Calculated properties

We ran HSE06 + spin-orbit coupling on electron carriers in BaTa₂O₃(PO₄)₂ (R-3m) and found that its (PF/τ)_max (300 K, abs(S) ≥ 100 μV/K) is 4.8 ×10¹⁰ W/(m K² s).